Computed values

Q: What does rSCAN give for KMg2GaO4 (I-42m)?
A: The electron effective mass is 0.36 electron masses.

Q: What does r²SCAN give for Cd₂Hg₂SSe₂Te (C2, No. 5) (remark: doubtful: the gap is so narrow that the bands may be inverted)?
A: The electron effective mass is 0.03 electron masses.

Q: What does r2SCAN+D4 give for Rb₃CdH₅ (I4/mcm, No. 140)?
A: The electron effective mass is 0.56 electron masses.

Q: What does TASK give for AgCuZnTiSe₄ (I-4, No. 82)?
A: The electron effective mass is 0.86 electron masses.

Q: What does LDA give for YTlGeBr6 (P312)?
A: The electron effective mass is 0.83 electron masses.

Q: What does r²SCAN give for Hf2TaIrO8 (Cmm2) (remark: doubtful)?
A: The electron effective mass is 0.66 electron masses.

Task: estimate the r²SCAN result for aluminum niobate (Cmmm, No. 65).
Answer: electron effective mass 0.93 electron masses

Q: What does HISS give for AuCNS (Pnnm, No. 58)?
A: The electron effective mass is 0.94 electron masses.

Q: What does LDA give for Ba2Cu2Cd2S5 (C2/m)?
A: The electron effective mass is 0.21 electron masses.

Task: estimate the LDA+SOC result for CaGeF4 (Amm2).
Answer: electron effective mass 0.56 electron masses

Q: What does SOGGA11 give for ScInTe₃ (Cmc2₁, No. 36)?
A: The electron effective mass is 0.49 electron masses.

Task: estimate the optB88-vdW result for CaPb₂Br₆ (R-3m, No. 166).
Answer: electron effective mass 0.43 electron masses

Q: What does PBEsol+D3(BJ) give for Ca₂MgB₂O₆ (C2/m, No. 12)?
A: The electron effective mass is 0.84 electron masses.

Task: estimate the r²SCAN result for Rb₂TeBrCl₅ (Cm, No. 8) (remark: doubtful).
Answer: electron effective mass 0.61 electron masses

Task: estimate the GGA-PBEsol result for Mg₃ZnSe₄ (Cmmm, No. 65).
Answer: electron effective mass 0.24 electron masses

Task: estimate the GGA-PBEsol result for NaLi₂LaBi₂ (P-3m1, No. 164) (remark: doubtful: the gap is so narrow that the bands may be inverted).
Answer: electron effective mass 0.35 electron masses